DFT results

KTiS2 in R-3m / DFT (PBE) / volume 21.2 A^3/atom
Sn2Si3Ge5 in Imm2, +3% uniaxial strain along [010] / r2SCAN meta-GGA / volume 24.4 A^3/atom
Sr2TiZrO6 in I4/m / rigid-ion Morse (force field) / volume 13.1 A^3/atom
MgZn in P-6m2, +0.75% biaxial strain in the (0001) plane / r2SCAN meta-GGA / volume 18.2 A^3/atom
PtPd2NiSi4 in Pm / PET-OMat-S (machine-learned potential) / volume 14.4 A^3/atom
Hf3TiO8 in C222 / PET-OMat-S (machine-learned potential) / volume 13.5 A^3/atom
MnS2 in Pa-3 / r2SCAN meta-GGA / volume 14.0 A^3/atom
In5AlN6 in P31m / DFT (PBE) / volume 15.0 A^3/atom